First-principles data

Formula & Case & Theory & Remark & Result \\
\hline
fluorine-functionalized amorphous HfO$_{2}$ at a coverage of 6.7 F/nm² & reaction [C6H6N]H* + Ru(EtCp)2 → [C6H6N]Ru(EtCp)* + EtCpH (Ru(EtCp)2 = bis(ethylcyclopentadienyl)ruthenium) at a full inhibitor layer of aniline (bound by aniline → aniline*; 3.3 per nm²), less one molecule per cell,, A = 1.19 nm², P = 10 Pa & transition-state theory on HSE06-D3(BJ)//r2SCAN+rVV10 & not checked against measurements; an unconfirmed saddle; one patch of a glass that a learned potential made; other bonds change too; the slab has a lower form; with estimated vibrations & log10 of the net rate per site in s⁻¹, ignoring competing reactions (150 °C) -27.5; log10 of the net rate per site in s⁻¹, ignoring competing reactions (250 °C) -22.4; log10 of the net rate per site in s⁻¹, ignoring competing reactions (350 °C) -19.0 \\
TiN(111), with a full layer of O in the places of the next N, and H on one O in three, carrying the product of O-H* + RuCpEt(CO)2 → O-RuEt(CO)2* + CpH & reaction RuEt(CO)2* + H2 → RuH(CO)2* + C2H6, 0.93 nm² supercell & rev-vdW-DF2//r2SCAN+rVV10 & not checked against measurements; the precursor's own reaction is doubtful & reaction energy (from the separated reactants to the adsorbed products) 0.89 eV; reaction energy (from the separated reactants to the separated products) 1.24 eV; desorption energy of the gaseous product 0.35 eV \\
clean tungsten (110) surface & reaction Hf(MeCp)2Me2 → C14H19Hf* + H* (by C-H scission; Hf(MeCp)2Me2 = dimethylbis(methylcyclopentadienyl)hafnium) at a full inhibitor layer of aniline (bound by aniline → C6H6N* + ½ H2; 2.7 per nm²), 1.48 nm² supercell & r2SCAN+rVV10 & - & Bader charge of the reacting W atom at the transition state 0.13 e; Bader charge of the reacting C atom at the transition state -0.16 e; Bader charge of the reacting H atom at the transition state -0.23 e \\
α-cristobalite SiO2(101) with 4.9 single silanols per nm² & reaction Ru(PhEt)(Et-chd) → Ru(PhEt)* + Et-chd (with further changes of bonds; Ru(PhEt)(Et-chd) = (1-ethyl-1,4-cyclohexadiene)(ethylbenzene)ruthenium), 1.63 nm² cell, gas at 10 Pa & transition-state theory on r2SCAN+rVV10 & this method missed its lab check on sticking probabilities; a lower path may exist; other bonds change too; the saddle covers only part of the step; the saddle may be that of another motion; with estimated vibrations & log10 of the net rate per site in s⁻¹, ignoring competing reactions (150 °C) -12.8; log10 of the net rate per site in s⁻¹, ignoring competing reactions (250 °C) -10.8; log10 of the net rate per site in s⁻¹, ignoring competing reactions (350 °C) -9.4; log10 of the net rate per site in s⁻¹, ignoring competing reactions (450 °C) -8.3 \\
bare Ru(10-10) & reaction MoCl5 → MoCl4* + Cl* at a full inhibitor layer of aniline (bound by aniline → C6H6N* + ½ H2; 3.3 per nm²), 0.92 nm² cell & optB88-vdW//r2SCAN+rVV10 & not checked against measurements; its electronic state is in doubt; r2SCAN+rVV10's magnetism here may be an artefact; the adsorbed precursor is ionized, so this holds only at about one per cell; the inhibitors move aside, over an unknown barrier & activation barrier (from the adsorbed state) 1.00 eV \\